Calculated properties

crystal, symmetry, case, method, remark, result
gaseous RuO2F, -, name: fluorodioxoruthenium, G0W0@ωB97X-D3(BJ)//ωB97X-D3(BJ), not checked against measurements, "ionization energy of occupied level 13, counted from the highest, degenerate levels grouped 16.2 eV; ionization energy of occupied level 14, counted from the highest, degenerate levels grouped 17.1 eV; ionization energy of occupied level 15, counted from the highest, degenerate levels grouped 17.4 eV; ionization energy of occupied level 16, counted from the highest, degenerate levels grouped 29.9 eV; ionization energy of occupied level 17, counted from the highest, degenerate levels grouped 30.5 eV; ionization energy of occupied level 18, counted from the highest, degenerate levels grouped 36.1 eV"
ZnO (space group P63mc) doped with 2.6×10²¹ cm⁻³ Mo (6.25% of the Zn sublattice), -, "periodic array of neutral dopants, at the undoped r2SCAN lattice, site symmetry m, no spin-orbit coupling", r2SCAN, "not checked against measurements; another form is close in energy, and other methods may prefer it", magnetic moment per impurity atom 2.94 Bohr magnetons; local spin moment m_Mo 2.32 Bohr magnetons; local magnetic moment on the neighbors of Mo 0.20 Bohr magnetons
gas-phase ion-pair formation e⁻ + WCl4(OiPr)2 → WCl4(OiPr)⁻ + OiPr⁺ (rearranged) + e⁻, -, -, r2SCAN-D4//ωB97X-D3(BJ), not checked against measurements, minimum energy thermochemically required for the reaction at 0 K 6.31 eV
Al2O3 on InGa3Zn2O8 (both amorphous), -, "Ga vacancy with added H (charge 0; 1.5 Å into the amorphous InGa3Zn2O8 from the interface; nearest its centre are O at 1.0 Å, Zn at 1.2 Å and H at 1.7 Å) in a stack", PBEsol on HSE06 geometries, atoms' shifts narrowly missed their lab check; one small model of the interface; includes a wider rearrangement of the stack; atoms move off their sites, initial-state shift in the 3d binding energy of one indium atom caused by the defect centered 3.0 Å away 0.12 eV; initial-state shift in the 2p binding energy of one gallium atom caused by the defect centered 3.0 Å away -0.15 eV; initial-state shift in the 1s binding energy of one oxygen atom caused by the defect centered 3.1 Å away -0.04 eV; initial-state shift in the 1s binding energy of one oxygen atom caused by the defect centered 3.3 Å away 1.85 eV; initial-state shift in the 1s binding energy of one oxygen atom caused by the defect centered 3.5 Å away 0.50 eV; initial-state shift in the 2p binding energy of one aluminum atom caused by the defect centered 3.5 Å away -0.39 eV
α-PbO2-type TiO2 with 4 Zn and 8 Ta both substituting for Ti per 12 formula units, -, "lowest arrangement found, stress-free", PBEsol, the same calculation in r2SCAN+rVV10 missed its lab check; these methods wrongly put other TiO2 phases below rutile; the α-PbO2-type cell's phonons weren't tested, E_rel (rutile reference) 24.0 meV per formula unit
tetragonal O3SrTi, "I4/mcm, No. 140", "Co on the Ti site, net spin 4 μB at charge -1 and 3 μB at charge -2", DD-r2SCAN, "a real capture probably passes through an excited state; depends on the cell's size; may include a distortion of the host itself; from an extrapolated curve; such barriers missed their lab check, and real ones can be far lower", "classical activation energy for hole capture at charge -2, from the CC diagram 0.41 eV"
(101) face of α-cristobalite (SiO2) bearing 4.9 single silanols (≡Si–OH) per square nanometre, -, "reaction O-H* + SiH2Me2 → O-SiHMe2* + H2 (first ligand exchange), 1.63 nm² cell", HSE06-D3(BJ)//r2SCAN+rVV10, -, computed electronic gap of the thin slab model with its surface states prior to the reaction step 7.75 eV; slab HOMO energy vs. vacuum before reaction -9.19 eV; slab LUMO energy relative to vacuum before the reaction step -1.44 eV; computed electronic gap of the thin slab model with its surface states in the TS structure 6.59 eV; computed thin-slab band gap including surface states after the reaction and removal of any gaseous product 7.08 eV; E_HOMO − E_vac of the slab after the reaction step with any gaseous product removed -8.32 eV
"SiOₓ glass (x = 1.5, simulated as Si44O66)", -, "reaction Si-O + NH3 → Si-NH2 + H-O of one molecule with one Si-O bond, at one 1.63 Å bond picked as typical, with the attacked Si bonded to 4 O, and the leaving O to 2 Si at an angle of 156° to the bond", rev-vdW-DF2 on r2SCAN+rVV10 geometries, not checked against measurements; the glass is a bond-switching model, energy of the unreacted molecule adjacent to the bond vs. the isolated molecule and guest-free glass -0.28 eV
gas-phase oxidative addition of H2 to CoH(PF3)3 to form CoH3(PF3)3, -, -, PBE0-D3(BJ)//ωB97X-D3(BJ), the same calculation in ωB97M-V missed its lab check on activation energies, enthalpy of the singlet transition state for step 2 of 2 relative to the separated reactants at 298 K -77.5 kJ mol⁻¹
clean Re(0001), -, "ordered monolayer of the thiol C12H26S (R-SH → RS* + ½ H2, R = dodecyl), 4.36 molecules per nm², 2 per cell", optB88-vdW on rev-vdW-DF2 geometries, this kind of calculation missed its lab check; such changes were mostly too negative; noisy by about 0.05 eV, work function shift ΔΦ on coating -1.61 eV
the reaction cyclo[C(CH3)CH2CH2CH2CH]* → cyclo[C(CH3)CH2CH2CHCH]* + H* on Ir(100), -, -, optB88-vdW//rev-vdW-DF2, the same calculation in rev-vdW-DF2 missed its lab check, "transition-state energy relative to the adsorbed reactant 0.45 eV; Ea,app (from the gas-phase reactant) -1.29 eV"
two-Si-backed N dangling-bond trap near the Si3N4-on-Si(001) interface, -, "0.0 Å into the Si from interface 2, total charge -1, reaction: N-H + H in a bond of the channel → bare N + H2", HSE06, one path at one site in one model; the bonds that change differ from those named; the end is hardly a minimum; not checked against measurements, "energy of the final state relative to the neutral dangling bond alone, H2 in the gas and an electron at the conduction edge of Si -0.11 eV"
rock-salt PbSe, Fm-3m, Y on Pb's site, r2SCAN+rVV10, -, Bader charge on Y for defect charge state q = +1 1.95 e
amorphous In-Zn-O with In:Zn = 1:2, -, "O atom (bonded to 2 In and 2 Zn; 2.92 Å from the defect) (the lower in coupling of 2 such) at an O vacancy (charge +2; the missing O was bonded to 2 In and 2 Zn; nearest metals Zn at 2.3 Å, Zn at 2.3 Å, In at 2.7 Å, In at 3.0 Å and Zn at 3.0 Å)", LAK on r2SCAN geometries, such values missed their lab check; a learned potential made the glass, ¹⁷O quadrupolar coupling constant C_Q -2.71 MHz
clean Ta(110), -, "surface Ta atom (bonded to 10 Ta, and to Cl of the adsorbate; 0.1 Å above the adsorbate-free surface's top heavy atom; one of 5 alike) beside reacted TaCl5 (split into Cl3Ta (on Ta) and 2 × Cl (on Ta)), coverage 0.81 per nm²", r2SCAN ΔSCF on r2SCAN+rVV10 geometries, "its lab check passed, but had no case like this; other products may be lower", Ta 4f7/2 core-level binding energy relative to EF (calibrated against one experimental peak) 22.09 eV; Ta 4f7/2 binding energy shift relative to the substrate peak 0.52 eV; initial-state Ta 4f7/2 chemical shift referenced to the substrate signal 0.62 eV; Ta 4f7/2 final-state shift vs. the substrate line -0.10 eV
β-N4Si3, -, "complex of Hf on the Si site and C on the Si site, charge +1, spin 1/2, about C1 symmetry, nucleus: N with 2 Si at 1.73 Å, with the most spin", PBEsol on HSE06 geometries, -, ¹⁴N isotropic hyperfine coupling constant 17.1 MHz; ¹⁴N anisotropic hyperfine constant b (A∥ = a + 2b) 30.0 MHz; CQ(¹⁴N) 3.97 MHz; site spin magnetisation (Voronoi-cell integration) 0.630 electrons